First-principles data

Formula	Functional	Remark	Result
cubic YB12(110) on a cubic Al(111) substrate, lattice match 3	r2SCAN+rVV10	-	ideal work of separation 2.74 J/m²; smallest cross-interface atomic separation 2.06 Å; contact potential difference V_CPD 0.519 eV
Fm-3m TiN(100) on F-43m NbFeSb(100)	r2SCAN+rVV10	this method failed a lab check: work of separation	ideal work of separation 2.43 J/m²
cubic Nb(110) on a tetragonal Zr2Ni(211) substrate	r2SCAN+rVV10	-	ideal work of separation 4.03 J/m²; smallest cross-interface atomic separation 2.53 Å; contact potential difference V_CPD 0.781 eV
rhombohedral KLaS2(0001) on a rhombohedral YOF(0001) substrate	r2SCAN+rVV10	-	ideal work of separation 0.167 J/m²; smallest cross-interface atomic separation 2.74 Å; interface dipole potential step ΔV -0.400 eV
F-43m AlSb(110) on C2/m MnPS3(001)	r2SCAN+rVV10	-	ideal work of separation 0.190 J/m²; smallest cross-interface atomic separation 3.72 Å; interface dipole potential step ΔV 0.0309 eV
Pnma Sb2Se3(100) on F-43m ZnTe(100)	r2SCAN+rVV10	-	ideal work of separation 0.263 J/m²; smallest cross-interface atomic separation 2.53 Å; interface dipole potential step ΔV -0.693 eV
cubic Li2Te(111) on a tetragonal SnO2(100) substrate, lattice match 2	r2SCAN+rVV10	-	ideal work of separation 0.591 J/m²; smallest cross-interface atomic separation 1.88 Å; interface dipole potential step ΔV -1.61 eV
rhombohedral Ag3AsS3(11-20) on a cubic InP(100) substrate	r2SCAN+rVV10	-	ideal work of separation 1.02 J/m²; smallest cross-interface atomic separation 2.36 Å; interface dipole potential step ΔV 0.477 eV
cubic AgI(110) on a cubic Si(110) substrate	r2SCAN+rVV10	-	ideal work of separation 1.07 J/m²; smallest cross-interface atomic separation 2.39 Å; interface dipole potential step ΔV 0.566 eV
F-43m SiC(110) on Pnma CaSnO3(100)	r2SCAN+rVV10	-	ideal work of separation 3.54 J/m²; smallest cross-interface atomic separation 1.64 Å; interface dipole potential step ΔV 1.38 eV
tetragonal CuAl2(110) on a cubic YN(100) substrate	r2SCAN+rVV10	this method failed a lab check: work of separation	ideal work of separation 1.58 J/m²
orthorhombic Na2PtO2(001) on an orthorhombic YBO3(100) substrate	r2SCAN+rVV10	-	ideal work of separation 1.19 J/m²; smallest cross-interface atomic separation 2.30 Å; interface dipole potential step ΔV -1.17 eV
hexagonal MnSb(10-11) on a hexagonal Co(10-10) substrate	r2SCAN+rVV10	-	ideal work of separation 2.85 J/m²; smallest cross-interface atomic separation 2.31 Å; contact potential difference V_CPD -1.21 eV
Fm-3m Pt(111) on P4/mmm FePt(101)	r2SCAN+rVV10	-	ideal work of separation 4.25 J/m²; smallest cross-interface atomic separation 2.68 Å; contact potential difference V_CPD 0.944 eV
P42/nmc HfO2(001) on Pcca BiGaO3(100)	r2SCAN+rVV10	-	ideal work of separation 2.09 J/m²; smallest cross-interface atomic separation 2.16 Å; interface dipole potential step ΔV 2.20 eV
rhombohedral Ba2PCl(01-12) on a hexagonal Na3As(10-10) substrate	r2SCAN+rVV10	-	ideal work of separation 0.711 J/m²; smallest cross-interface atomic separation 2.72 Å; interface dipole potential step ΔV -1.33 eV
Sb(0001)–fluorite-type CeO2(110) interface	r2SCAN+rVV10	this method failed a lab check: a work of adhesion's change between two substrates	ideal work of separation 0.410 J/m²; work of adhesion (capped at twice the metal surface energy) 0.409 J/m²; contact angle 68.9 °
trigonal BaMg2As2(10-11) on an orthorhombic Te2SO7(010) substrate	r2SCAN+rVV10	-	ideal work of separation 0.220 J/m²; smallest cross-interface atomic separation 2.09 Å; interface dipole potential step ΔV -0.807 eV
R-3m KPrO2(0001) on I-42d CuGaS2(101), fit 2	r2SCAN+rVV10	-	ideal work of separation 0.194 J/m²; smallest cross-interface atomic separation 3.09 Å; interface dipole potential step ΔV -2.10 eV
Im-3m Na(110) on Fm-3m HfB12(110)	r2SCAN+rVV10	-	ideal work of separation 1.83 J/m²; smallest cross-interface atomic separation 2.60 Å; contact potential difference V_CPD -1.56 eV
cubic Ir(111) on a trigonal Nd2O2S(0001) substrate	r2SCAN+rVV10	this method failed a lab check: work of separation	ideal work of separation 1.41 J/m²
cubic KF(100) on a cubic LaAlO3(110) substrate, lattice match 2	r2SCAN+rVV10	-	ideal work of separation 0.564 J/m²; smallest cross-interface atomic separation 2.45 Å; interface dipole potential step ΔV -2.04 eV
cubic Rh2P(110) on a rhombohedral Ba3V2O8(01-12) substrate	r2SCAN+rVV10	this method failed a lab check: work of separation	ideal work of separation 0.795 J/m²
tetragonal YVO4(110) on an orthorhombic Cu2CdSiS4(110) substrate	r2SCAN+rVV10	-	ideal work of separation 0.576 J/m²; smallest cross-interface atomic separation 2.14 Å; interface dipole potential step ΔV -0.138 eV
P63/m Si3N4(10-10) on I4/mmm BaO2(001)	r2SCAN+rVV10	-	ideal work of separation 2.07 J/m²; smallest cross-interface atomic separation 1.67 Å; interface dipole potential step ΔV 1.66 eV
orthorhombic Sb2S3(100) on a monoclinic Cu2SiSe3(010) substrate	r2SCAN+rVV10	-	ideal work of separation 0.307 J/m²; smallest cross-interface atomic separation 2.24 Å; interface dipole potential step ΔV -0.823 eV
P63/mmc La(0001) on Imma Zn2SnO4(001) [spinel (100)]	r2SCAN+rVV10	this method failed a lab check: work of separation	ideal work of separation 2.18 J/m²
cubic Au(111) on a monoclinic InNbO4(010) substrate	r2SCAN+rVV10	this method failed a lab check: work of separation	ideal work of separation 0.859 J/m²
hexagonal Ti5Si3(0001) on a hexagonal InN(0001)A substrate	r2SCAN+rVV10	this method failed a lab check: work of separation	ideal work of separation 4.22 J/m²
rhombohedral GaF3(01-12) on a rhombohedral RhF3(01-12) substrate	r2SCAN+rVV10	-	ideal work of separation 2.15 J/m²; smallest cross-interface atomic separation 1.89 Å; interface dipole potential step ΔV 0.653 eV
Cu(111)–monoclinic tungsten trioxide-type WO3(−101) interface	r2SCAN+rVV10	this method failed a lab check: a work of adhesion's change between two substrates	ideal work of separation 0.720 J/m²; work of adhesion (capped at twice the metal surface energy) 0.717 J/m²; contact angle 128 °
orthorhombic LaAsTe(100) on a cubic PbF2(111) substrate	r2SCAN+rVV10	-	ideal work of separation 0.583 J/m²; smallest cross-interface atomic separation 2.40 Å; interface dipole potential step ΔV -0.133 eV